[r²SCAN] InGaZnO4 in the amorphous phase, In atom (bonded to 5 O; 2.59 Å from the defect) at interstitial H (charge +1; as a hydroxyl; nearest metals Zn at 2.5 Å, Ga at 2.5 Å, In at 2.6 Å, In at 3.4 Å and In at 3.4 Å) (remark: such values missed their lab check, which had only other elements; a learned potential made the glass): C_Q(¹¹⁵In) = 240 MHz, quadrupolar asymmetry = 0.17
[LAK on r²SCAN geometries] amorphous phase of In-Ga-Zn-O with 2:1:1 cation stoichiometry, In atom (bonded to 7 O; to 6 O without the defect; 2.71 Å from the defect) at interstitial H (charge -1; as a hydroxyl; nearest metals Ga at 2.4 Å, In at 2.7 Å, In at 2.7 Å, In at 2.8 Å and In at 2.8 Å) (remark: such values missed their lab check, which had only other elements; a learned potential made the glass; metals trap two of the electrons, and in HSE06 such forms are almost never as stable as charge +1): C_Q(¹¹⁵In) = -143 MHz